First-principles data

DFT-PBEsol gives the band of the O-H stretch of weakly hydrogen-bonded OH bonded to Si (the higher in wavenumber of 2 such; 3 modes per cell) at the reacting site before the step O-HfCl3* + Me2NNH2 → O-HfCl2(NHNMe2)* + HCl (earlier: HfCl4 binds at O-H and loses Cl as HCl) on hydroxylated α-cristobalite SiO2(101) (single silanols, 4.9 OH/nm²) (cell covering 1.6 square nanometres) (remark: not checked against measurements) an infrared intensity (per cell, field normal to the surface) of 140 km/mol.